Computed values

Task: estimate the PW91 result for cubic Bi3Ba4 (space group I-43d, #220) ((111) biaxial strain, ε = +0.75%).
Answer: calculated band gap 0.00 eV

Task: estimate the DFT-PBE result for LuS2 (space group P4/nmm).
Answer: calculated band gap 0.00 eV

Task: estimate the DFT-PBE result for half-Heusler MnCoSb (space group F-43m).
Answer: calculated band gap 0.00 eV

Experiment gives unstrained In0.5Ga0.5P (alloy, F-43m) a band gap of 1.9 eV (298 K, direct, disordered, lattice-matched to GaAs, spectroscopic ellipsometry).
Task: estimate the GW (G0W0 from PBE) result for CuAu-ordered In0.5Ga0.5P (space group P-4m2, #115) ((001) biaxial strain, ε = +2%).
Answer: calculated band gap 1.19 eV

Task: estimate the PW91 result for tetragonal CuRbO (space group I4/mmm, #139).
Answer: calculated band gap 1.14 eV

Task: estimate the GW (G0W0 from PBE) result for trigonal LiRbSO (space group P3m1, #156).
Answer: calculated band gap 2.76 eV

Task: estimate the HSEsol result for Ba2ZrPbO6 (space group P4/mmm).
Answer: calculated band gap 1.23 eV

Task: estimate the PBE+D3(BJ) result for monoclinic SnTiTe4 (space group P2/m, #10) (-1% strain applied along the [010] axis).
Answer: calculated band gap 0.00 eV

Q: What does HSE06+D3(BJ) give for Li2PdO2 (space group C2)?
A: The calculated band gap is 1.20 eV.

Task: estimate the DFT-HSE06 result for monoclinic SnZrMg4O8 (space group P2/m, #10).
Answer: calculated band gap 5.22 eV

Task: estimate the LAK result for monoclinic NbTaHf6C8 (space group C2/m, #12) ((001) biaxial strain, ε = -4.5%).
Answer: calculated band gap 0.00 eV

Q: What does DFT-PBE give for orthorhombic AlInPSb (space group Pmm2, #25) (-3% strain applied along the [001] axis)?
A: The calculated band gap is 0.42 eV.